DFT results

- YAu2GaAl (P4/nmm): DFT-r2SCAN cell parameter a 4.279 angstrom, unit cell dimension c 10.65 angstrom
- 211 MAX phase V₂AlC, titanium replacing vanadium (Ti_V), 1-in-16 replacement: DFT-HSE06 electronic DOS in a window of about ±0.4 eV centered on the Fermi energy 0.385 states/eV per atom
- Nb2RhCo2 (P4/mbm), (100) surface, 6.7 Å film: HSEsol (remark: doubtful: it includes the strain energy of another functional's geometry) surface energy per unit area 3.16 J/m^2
- Ba₃Ge₄ (Immm), (100) face, t_film = 8.5 Å: DFT-r2SCAN nearest-neighbor distance averaged over all atoms 2.901 angstrom, film thickness measured between the outermost atomic centers 7.076 angstrom, shortest interatomic distance 2.447 angstrom
- CdZn₂S₃ (Imm2), (100) face, t_film = 5.8 Å: DFT-r2SCAN EA 3.59 eV
- Co₃Ni₅ (Pmm2), neutral cobalt vacancy defect (v_Co) (site 3 of 3), 32-atom supercell: DFT-r2SCAN electronic DOS in a window of about ±0.4 eV centered on the Fermi energy 1.023 states/eV per atom, spin polarisation of the electronic states near the Fermi level -72.81 %, total magnetic moment per cell 35.39 Bohr magnetons, largest local spin magnetic moment μ_spin 2.031 Bohr magnetons
- Ti3Si (Pm-3n), Hf substituting for Ti, 1 in 24: vdW-DF-C09 (remark: doubtful: it includes the strain energy of another functional's geometry) ΔE_sub 0.39 eV
- MnNi₃ (I4/mmm): DFT-HSE06 calculated electronic band gap 0.00 eV; vs experimental value: MnNi3 (ordered fcc, Pm-3m): band gap = 0 eV (metallic, no gap)
- Rb3PtO4 (I4/mmm), neutral Rb interstitial, 32-atom cell: r2SCAN+D3(BJ) electronic DOS in a window of about ±0.4 eV centered on the Fermi energy 0.907 states/eV per atom
- FrK2As (Fm-3m), (110) surface, 5.9 Å film: DFT-r2SCAN EA 1.68 eV
- ordered YSc₁.₅In₀.₅N₃ (P2/m), carbon replacing nitrogen (C_N) (next to 4 Sc and 2 Y), 1-in-12 replacement: DFT-r2SCAN cell parameter a 5.748 angstrom, b lattice parameter 3.314 angstrom, unit cell dimension c 8.088 angstrom, average distance from the dopant site to its 6 nearest neighbors 2.370 angstrom, per-atom volume change ΔV/V_0 0.967 %
- Ba₂IrO₃ (Immm), (010) face, t_film = 8.0 Å: BEEF-vdW (remark: doubtful: it includes the strain energy of another functional's geometry) surface energy per unit area 0.98 J/m^2